Computed values

ordered Ga0.75Al0.25P (space group #215), Ni_{Ga}, an ordered alloy
functional: DFT (r2SCAN)
Bader charge on Ni for defect charge state q = 0: 0.45 e
Bader charge on Ni for defect charge state q = -1: 0.43 e
Bader charge on Ni for defect charge state q = -2: 0.25 e

paraguanajuatite (Bi2Se3), Ni_{Bi}
functional: r2SCAN+rVV10
Bader charge on Ni for defect charge state q = -1: 0.75 e